Computed values

La4Pb3 in I-43d, r2SCAN structure | DFT (r2SCAN) (remark: its Fermi surface is small, so slight doping could change this greatly; it has a gap, or nearly one, in some functional, so may be no metal) | average carrier speed at the Fermi level: 3.68 ×10⁵ m/s
CaPtSi in Pnma, DFT-r2SCAN optimised structure, b_0 < a_0 < c_0 | r2SCAN with spin–orbit coupling | average carrier speed at the Fermi level: 5.36 ×10⁵ m/s
ZrBe2 in P6/mmm, relaxed using the r2SCAN functional | r2SCAN with spin–orbit coupling (remark: the lattice has imaginary phonons at 295 K in one or more functionals) | average carrier speed at the Fermi level: 4.85 ×10⁵ m/s
LiSr2Ge3 in Fmmm, r2SCAN structure, axes a < b < c | r2SCAN with spin–orbit coupling | average carrier speed at the Fermi level: 3.32 ×10⁵ m/s
ScPdZn in Cmcm, r2SCAN-optimized geometry with lattice parameters a < c < b | hybrid DFT (HSE06) | average carrier speed at the Fermi level: 7.08 ×10⁵ m/s
Zr5SiSb3 in P63/mcm, r2SCAN structure | hybrid DFT (HSE06) | average carrier speed at the Fermi level: 4.54 ×10⁵ m/s
Re2C in P63/mmc, r2SCAN structure | hybrid DFT (HSE06) | average carrier speed at the Fermi level: 9.80 ×10⁵ m/s
Nb7Ru6B8 in P6/m, relaxed using the r2SCAN functional | DFT (PBEsol) | average carrier speed at the Fermi level: 2.65 ×10⁵ m/s
Pt5ZnP in P4/mmm, r2SCAN structure | r2SCAN with spin–orbit coupling | average carrier speed at the Fermi level: 4.93 ×10⁵ m/s
Li2AuSn in F-43m, relaxed using the r2SCAN functional | hybrid DFT (HSE06) | average carrier speed at the Fermi level: 12.5 ×10⁵ m/s
CaPt2Ge2 in P4/nmm, relaxed using the r2SCAN functional | r2SCAN with spin–orbit coupling | average carrier speed at the Fermi level: 5.98 ×10⁵ m/s
Pd5AlI2 in I4/mmm, r2SCAN structure | DFT (PBEsol) (remark: without dispersion, so weakly bound layers or chains may lie too far apart) | average carrier speed at the Fermi level: 3.86 ×10⁵ m/s